We ran DFT-HSE06 on the complex formed by Ti incorporated on the Hf sublattice and P incorporated on the Si sublattice in hafnon (HfSiO4) (charge -1, spin 1, about Cs symmetry, nucleus: Ti with 7 O at 2.13 to 2.46 Å, part of the defect and with the most spin) (remark: transition-metal guests' couplings missed their lab check; much of the isotropic part may be the PAW potential's error; the orbital term is left out, and may be large) and found that its principal titanium-47 hyperfine parameter closest to zero is 33.5 MHz, its ⁴⁷Ti principal hyperfine coupling constant (intermediate in magnitude) is 50.0 MHz, its ⁴⁷Ti principal hyperfine coupling constant (largest in magnitude) is 51.1 MHz and its core correction A1c to the isotropic ⁴⁷Ti HFCC is 55.2 MHz.
We ran DFT-HSE06 on Co incorporated on the Ti sublattice in tetragonal SrTiO3 (charge -1, spin 2, about C1 symmetry, nucleus: Ti with 6 O at 1.87 to 2.06 Å, 3.88 Å from the atom with the most spin) (remark: hardly checked against measurements for such a metal; the ground state is unsure; some of the distortion may be the host's own) and found that its principal titanium-47 hyperfine parameter closest to zero is -1.29 MHz, its ⁴⁷Ti principal hyperfine coupling constant (intermediate in magnitude) is -1.30 MHz, its ⁴⁷Ti principal hyperfine coupling constant (largest in magnitude) is -2.06 MHz and its core correction A1c to the isotropic ⁴⁷Ti HFCC is 0.16 MHz.
We ran DFT-HSE06 on the complex formed by Ti incorporated on the Zr sublattice and F incorporated on the O sublattice in m-ZrO2 (charge 0, spin 1/2, on the O site with 3 Zr at a mean 2.09 Å, about C1 symmetry, nucleus: Ti with 6 O at 2.03 to 2.27 Å and 1 F at 2.14 Å, part of the defect and with the most spin) (remark: transition-metal guests' couplings missed their lab check; much of the isotropic part may be the PAW potential's error; the orbital term is left out, and may be large) and found that its principal titanium-47 hyperfine parameter closest to zero is 21.1 MHz, its ⁴⁷Ti principal hyperfine coupling constant (intermediate in magnitude) is 34.5 MHz, its ⁴⁷Ti principal hyperfine coupling constant (largest in magnitude) is 80.9 MHz and its core correction A1c to the isotropic ⁴⁷Ti HFCC is 61.8 MHz.
We ran DFT-HSE06 on the complex formed by Ti incorporated on the Hf sublattice and Al incorporated on the Hf sublattice in ferroelectric orthorhombic HfO2 (charge 0, spin 1/2, about C1 symmetry, nucleus: Ti with 7 O at 1.84 to 2.70 Å, part of the defect, 2.7 Å from the atom with the most spin) (remark: transition-metal guests' couplings missed their lab check; a lower, rearranged state exists; the electron may be partly the host's own) and found that its principal titanium-47 hyperfine parameter closest to zero is 0.87 MHz, its ⁴⁷Ti principal hyperfine coupling constant (intermediate in magnitude) is 1.11 MHz, its ⁴⁷Ti principal hyperfine coupling constant (largest in magnitude) is 1.12 MHz and its core correction A1c to the isotropic ⁴⁷Ti HFCC is -0.32 MHz.